{"formula": "Hf2TiNi4Ge4", "sg": "Immm", "xc": "DFT-PBEsol", "formation enthalpy [eV atom⁻¹]": -0.70}
{"formula": "Al6BAs7", "sg": "R3m", "xc": "DFT-r2SCAN", "formation enthalpy [eV atom⁻¹]": -0.45}
{"formula": "TaMoW4", "sg": "C2/m", "xc": "RPA@r2SCAN", "formation enthalpy [eV atom⁻¹]": -0.05}
{"formula": "AuCuS", "sg": "Cmcm", "xc": "BLYP", "remark": "doubtful: it includes the strain energy of another functional's geometry", "formation enthalpy [eV atom⁻¹]": -0.02}